Computed values

- monoclinic BeMnAl₂O₆ in P2₁/c: hybrid DFT (HSE06) elastic modulus E at the HSE06 level 385 GPa, HSE06 shear modulus G 157 GPa, HSE06 bulk modulus 237 GPa, specific stiffness (E/ρ) 91.4 GPa cm³/g
- MnFeIn2O6 in R3m: r²SCAN+U calculated density 6.18 g/cm^3, signed distance to the hull of all other phases (positive above) 28 meV atom⁻¹
- cubic Sr₆ZrSe₈ in Fm-3m: DFT (r2SCAN) calculated density 4.36 g/cm^3, cohesion energy 4.65 eV atom⁻¹
- orthorhombic YNiZn₄ in Cccm: DFT (r2SCAN) volume per atom 15.8 Å³ per atom
- monoclinic Fe₃Sn₆Ge in C2/m: DFT (r2SCAN) calculated density 7.72 g/cm^3, signed distance to the hull of all other phases (positive above) 258 meV atom⁻¹, cohesion energy 3.52 eV atom⁻¹, DOS at the Fermi level 0.46 per eV per atom
- Nb3InBi in P-6m2: r²SCAN+rVV10 calculated density 8.99 g/cm^3, signed distance to the hull of all other phases (positive above) 219 meV atom⁻¹, cohesion energy 4.98 eV atom⁻¹, DOS at the Fermi level 0.82 per eV per atom
- triclinic LaYNiS₅ in P-1: r²SCAN+rVV10 largest site-resolved magnetic moment 0.27 μB, Js 0.00 T, unsigned degree of spin polarisation at EF 0.00 %, energy change from FM to the most stable non-FM ordering -5 meV per magnetic atom
- trigonal Y₂ZnNiSe₅ in P-3m1: r²SCAN+rVV10 net magnetization 0.00 μB per atom
- cubic Fr₂AgBiBr₆ in Fm-3m: HSEsol theoretical energy gap 2.00 eV
- tetragonal CrSbO₄ in I4₁md: r²SCAN+U bulk modulus B0 218 GPa
- tetragonal Mg₄CoFe₁₀O₂₀ in I4₁/a: hybrid DFT (HSE06) largest site-resolved magnetic moment 4.06 μB, Js 0.00 T, energy change from FM to the most stable non-FM ordering -15 meV per magnetic atom
- rhombohedral NiPt in R-3m, double counting: fixed, bands: pbesol, kelvin: 600: PBEsol+DMFT at 600 K with a fixed double counting proportion of states on the magnetic ions at the poorer edge of the DMFT band gap, defined as 0 if the gap is absent or set by a broad band 0.00 %
- orthorhombic LaCuSiTe₄ in Cmm2: r²SCAN+rVV10 net magnetization 0.00 μB per atom
- monoclinic Fe₂Ni₂Ir in C2/m: DFT (r2SCAN) ΔEf -0.10 eV atom⁻¹
- Ca3C3Se in P-6m2: hybrid DFT (HSE06) theoretical smallest direct gap 2.77 eV
- hexagonal Hf₂Co₃Al in P6₃/mmc: DFT (r2SCAN) (remark: the magnetic order is undecided) net magnetization 0.00 μB per atom
- monoclinic MgZr₂O₅ in P2₁/c: r²SCAN+rVV10 volume per atom 11.1 Å³ per atom
- Cd3NiCr8S16 in P63mc: DFT (r2SCAN) volume per atom 18.7 Å³ per atom
- rhombohedral Sr₇Ru₂O₁₂ in R32: DFT (r2SCAN) ΔEf -2.52 eV atom⁻¹
- cubic ScTa₃N₆ in F-43m: DFT (r2SCAN) ΔEf -1.17 eV atom⁻¹
- trigonal Tl₅Si₂ in P-3m1: DFT (r2SCAN) ΔEf 0.05 eV atom⁻¹
- calcite-type VBO₃, double counting: following, kelvin: 600: r²SCAN+DMFT at 600 K, paramagnetic largest long-lived local moment along one axis in paramagnetic DMFT 1.98 μB, maximum instantaneous local moment along a single axis (DMFT) 2.15 μB
- SrFe2O5 in C2/c: r²SCAN+U calculated density 4.66 g/cm^3, signed distance to the hull of all other phases (positive above) 139 meV atom⁻¹
- AlPO4 in R3m: DFT (r2SCAN) bulk modulus B0 55 GPa [experiment: AlPO4 (phase not stated): bulk modulus 36 GPa]
- hexagonal Cr₂ZnGe in P6₃/mmc: DFT (r2SCAN) theoretical energy gap 0.00 eV
- trigonal CaAlIO₆ in P312, (11-22)-oriented surface: DFT (r2SCAN) surface energy σ 1.27 J/m2
- Tl2Mn2(SO4)3 in P213: r²SCAN+U+rVV10 bulk modulus B0 54 GPa
- tetragonal V₂FeIr in P4/mmm: DFT (r2SCAN) calculated density 11.06 g/cm^3, signed distance to the hull of all other phases (positive above) 181 meV atom⁻¹, cohesion energy 5.54 eV atom⁻¹, DOS at the Fermi level 0.72 per eV per atom
- orthorhombic NiCoIr₂O₆ in Pmn2₁: r²SCAN+U ΔEf -0.98 eV atom⁻¹
- hexagonal La₃RuPb in P6₃/mmc: DFT (r2SCAN) calculated density 7.98 g/cm^3, cohesion energy 4.78 eV atom⁻¹, DOS at the Fermi level 0.556 per eV per atom
- cubic TiVN₂ in Fd-3m: DFT (r2SCAN) modulus of elasticity in shear 183 GPa, E-modulus 446 GPa
- tetragonal Sr₃MnO₅ in P4/mmm: r²SCAN+U theoretical smallest direct gap 1.20 eV